First-principles data

CaNi2In2 (C2/m, #12), (0 1 0) slab, film 11.9 angstroms in thickness / r²SCAN+rVV10 / DOS near E_F (about ±0.2 eV): 0.682 states/eV per atom
B4P2AsSb (P-4m2, #115), neutral P vacancy, 32-site supercell, all Δμ = 0 relative to the elemental phases / HSE06 (remark: doubtful: it includes the strain energy of another functional's geometry) / E_form: 5.18 eV
K2CdPbO4 (P2/m, #10), neutral Pb-on-Cd antisite defect, calculated in a cell of 32 atoms / B3LYP (remark: doubtful) / calculated widest DOS gap near the Fermi level E_F: 1.580 eV
InSb2S4F, Ge at the Sb position (5-fold site) in a sheet, substitution level 1/8 / r²SCAN / cell spin magnetic moment: 1 μB / maximum local spin moment: 0.226 μB
InB2P2As (P3m1, #156) / r²SCAN / lattice parameter along the a axis: 3.549 Å / lattice constant c: 9.096 Å / volumetric mass density: 4.574 g/cc / nearest-neighbor distance averaged over all atoms: 2.098 Å / shortest interatomic distance d_min: 1.942 Å
Pd3Au12In (P4/mmm), neutral Pd vacancy (site 2 of 2), 32-atom cell, from the pure elements / HSE06 (remark: doubtful: it includes the strain energy of another functional's geometry) / E_form: 0.96 eV
TiCu3Al2 (P63/mmc), neutral Ti vacancy, 48-atom cell / r²SCAN / DOS near E_F (about ±0.4 eV): 0.444 states/eV per atom
RuNi5Al6 (Cmmm), (010) surface, 18.4 Å film / PBEsol / γ_surf: 1.86 J m-2
TiRhPtZn (I-4m2, #119), Mn at the Rh position, 20% Mn-doped / HISS / DOS near E_F (about ±0.4 eV): 0.268 states/eV per atom / spin polarization ratio near the Fermi energy: -0.33 % / cell spin magnetic moment: 3.027 μB / maximum local spin moment: 4.292 μB
Ir3Si (I4/mcm), Ru substituting for Si, 1 in 8 / r²SCAN / DOS near E_F (about ±0.4 eV): 0.580 states/eV per atom / spin polarization ratio near the Fermi energy: -2.62 % / cell spin magnetic moment: 1.027 μB / maximum local spin moment: 0.673 μB
BaFe2H6, slab cut parallel to the (10-11) plane, ~9 Å thick, indexed on the ordered crystal's axes / vdW-DF-cx / vacuum work function: 3.38 eV
Al7P5Sb2 (Cm, #8), Ru at the Al position (site 1 of 7), substitution level 1/21 / r²SCAN (remark: doubtful: the moment doesn't fit the electron count, so bands are partly filled on this k-mesh) / cell spin magnetic moment: 1.653 μB / maximum local spin moment: 0.810 μB
BaIrO5 (P-1, #2) / MS-PBEl / DOS near E_F (about ±0.4 eV): 0.596 states/eV per atom
InGaAl5P7 (R3m, #160), neutral P vacancy (site 5 of 7), 42-site supercell, all Δμ = 0 relative to the elemental phases / LDA (remark: doubtful: it includes the strain energy of another functional's geometry) / E_form: 4.20 eV
LaScNiS3 (P2_1/m, #11), (0 1 0) slab, film 5.6 angstroms in thickness / r²SCAN / nearest-neighbor distance averaged over all atoms: 2.380 Å / distance between the top and bottom atomic planes of the slab: 4.668 Å / shortest interatomic distance d_min: 2.171 Å
Ni7As2Te (I4/mmm) / LDA+SOC / DOS near E_F (about ±0.4 eV): 0.737 states/eV per atom